| compound | space group | theory | magnetization M [μB per atom] |
|---|---|---|---|
| Ba4ZnGaN4 | C2/m | optB86b-vdW | 0.00 |
| CaMgZn2O4 | Pmn21 | r²SCAN | 0.00 |
| lithium beryllium silicate | I-4 | r²SCAN | 0.00 |
| NbRhGe | F-43m | HSEsol | 0.00 |
| TlInSe2 | R3m | r²SCAN | 0.00 |
| LiMgBr3 | R-3 | r2SCAN+rVV10 | 0.00 |
| AgCuPa2N4 | P-6m2 | HSE | 0.00 |
| ThAsTe2 | Cmcm | r2SCAN+rVV10 | 0.00 |